{"compound": "ZrTiSeTe3", "space_group": "Pm, #6", "method": "HSEsol", "remark": "doubtful: the average over energy may be far from the value at the Fermi level itself, and can even change the other way", "density of states within about 0.4 eV of the Fermi level [states/eV per atom]": 0.229}
{"compound": "MgRuAs", "space_group": "Pnma, #62", "system": "V_Ru×, 24-atom cell", "method": "r²SCAN-L", "density of states within about 0.4 eV of the Fermi level [states/eV per atom]": 0.442}